Calculated properties

amorphous InGaZnO4 (cooled at 270 K/ps), O atom (bonded to 1 In and 2 Ga; 2.71 Å from the defect) at an O vacancy holding one H (charge +1; as H on metal; the missing O was bonded to 1 In, 1 Ga and 2 Zn; nearest metals Zn at 1.6 Å, In at 2.2 Å, Zn at 2.6 Å, Ga at 3.1 Å and In at 3.4 Å) | r²SCAN (remark: not checked against measurements; a learned potential made the glass; includes a lasting rearrangement of the glass; without the cell's charged background, about 0.2 eV higher per unit of positive charge; with the core hole its sign may differ) | initial-state O 1s core-level shift (CLS) from the mean O binding energy in the defect-free film: -0.14 eV | ΔE_B(O 1s, initial state) with respect to the same site in the defect-free cell: -0.54 eV
In2O3 in the amorphous phase, O atom (bonded to 3 In; 2.70 Å from the defect) at interstitial H (charge +1; as a hydroxyl; nearest metals In at 2.6 Å, In at 2.6 Å, In at 2.9 Å, In at 3.0 Å and In at 3.2 Å) | r²SCAN (remark: not checked against measurements; a learned potential made the glass; without the cell's charged background, about 0.2 eV higher per unit of positive charge; with the core hole its sign may differ) | initial-state O 1s core-level shift (CLS) from the mean O binding energy in the defect-free film: -0.17 eV | ΔE_B(O 1s, initial state) with respect to the same site in the defect-free cell: -0.12 eV